First-principles data

According to DFT-PBEsol, the band of the Si-O stretch of OH bonded to Si (the higher in wavenumber of 2 such; one mode per cell) at the reacting site after the step O-SiMe3* + SiH(NMe2)3 → O-SiH(NMe2)2* + SiMe3(NMe2) (earlier: SiMe3(NMe2) binds at O-H and loses NMe2 as HNMe2) on α-cristobalite SiO2(101) with 4.9 single silanols per nm² (1.6 nm² cell) (remark: such values missed their lab check in r2SCAN+rVV10; the product may have lower forms) has a ν̃_harm of 968 cm-1.